compound  space group  system  theory  remark  result
titanium molybdenum nitride (TiMoN)  I41md  -  GGA-PBEsol  -  enthalpy of formation -0.98 eV per atom
Pb4Cd2Se5Te  P-3m1  neutral Pb monovacancy (VPb) (site 2 of 2), 36-atom supercell  vdW-DF3-opt2  -  calculated maximum gap around the Fermi energy 0.429 eV; calculated HOMO-LUMO energy gap ΔE_HL 0.000 eV
intermetallic Sc2MnRh3(100) surface  Cmmm  4.4 Å thin film  GGA-PBEsol  -  work function Φ 4.15 eV
Rb2NbCl6  Fm-3m  (111) surface, 5.7 Å film  r²SCAN  -  work function Φ 3.94 eV
iron germanide (Fe3Ge)  Pm-3m  Ru at the Ge position (RuGe), 1 of 8 replaced  GGA-PBEsol  doubtful  total magnetic moment per cell 49.25 μB
intermetallic VFe2Pt3  P4/mmm  -  GGA-PBEsol  without LO-TO splitting  highest-frequency Γ mode without LO–TO splitting 293 1/cm
intermetallic CaLaCuGa(110) surface  F-43m  12.8 Å thin film  r2SCAN+SOC  -  near-Fermi-level density of states (DOS, window half-width ≈ 0.2 eV) 0.686 states/eV per atom
PdAu5Cu4  Cmmm  -  SevenNet-0 (machine-learned potential)  -  enthalpy of formation -0.07 eV per atom